Calculated properties

[r2SCAN+D3(BJ)] Te2As2S (P-1), sheet, 1 layer: ionisation energy = 5.3 eV
[rSCAN] Ba2MgB2S6 (C2/m), (100) surface, 5.0 Å film: ionisation energy = 4.4 eV
[vdW-DF-C09] potassium hexafluoroosmate(V) (No. 148), (11-20)-oriented surface, d_slab = 7.5 Å: ionisation energy = 7.1 eV
[TM] ZrHfN2O (No. 107), (100)-oriented surface, d_slab = 4.0 Å: ionisation energy = 5.0 eV
[HSE06] ZnLiRbO2 (No. 119), (100)-oriented surface, d_slab = 3.5 Å: ionisation energy = 4.9 eV
[PBEsol+D3(BJ)] AgNaC2 (No. 123), (110)-oriented surface, d_slab = 13.1 Å: ionisation energy = 5.4 eV
[LDA] Hg4CdS5 (No. 8), (010)-oriented surface, d_slab = 6.2 Å: ionisation energy = 5.8 eV
[r2SCAN] BiAlPt2Zr2 (No. 122), (110)-oriented surface, d_slab = 11.2 Å: ionisation energy = 3.9 eV
[HSE06] Sn2Pb2MgSe5 (No. 44), (100)-oriented surface, d_slab = 8.3 Å: ionisation energy = 4.7 eV
[r2SCAN] Sn2PbSSe2 (No. 139), (110)-oriented surface, d_slab = 8.9 Å: ionisation energy = 4.1 eV
[HSE06] SnZnKCs (No. 40), (010)-oriented surface, d_slab = 12.3 Å: ionisation energy = 2.3 eV
[SG4] BiSbSe3 (No. 31), two-dimensional structure, 2-layer: ionisation energy = 5.1 eV